TiSn2Se6 in #12, atomically thin sheet, 1 monolayer / DFT-LDA (remark: doubtful: it includes the strain energy of another functional's geometry) / enthalpy of formation -0.5 eV atom⁻¹